We ran LAK on r2SCAN geometries on an In atom (bonded to 5 O; 2.94 Å from the defect) at interstitial H (charge -1; as a hydroxyl; nearest metals In at 2.6 Å, In at 2.7 Å, In at 2.9 Å, In at 3.2 Å and In at 3.2 Å) in amorphous In2O3 (remark: such values missed their lab check, which had only other elements; a learned potential made the glass; metals trap two of the electrons, and in HSE06 such forms are almost never as stable as charge +1; includes a lasting rearrangement of the glass) and found that its ¹¹⁵In NMR quadrupolar coupling parameter C_Q is 171 MHz.
When Hf0.5Zr0.5O2 (polar orthorhombic, No. 29) doped with La on 3.12% of cation sites and H on 1.56% of anion sites (cell and ions relaxed to zero stress, single Zr16Hf15LaO63H SQS cell) is calculated with r2SCAN+rVV10, the mean Bader charge on La atoms is 2.12 e, the mean Bader charge on Hf atoms is 2.73 e, the mean Bader charge on Zr atoms is 2.69 e, the mean Bader charge on O atoms is -1.36 e and the mean Bader charge on H atoms is -0.62 e.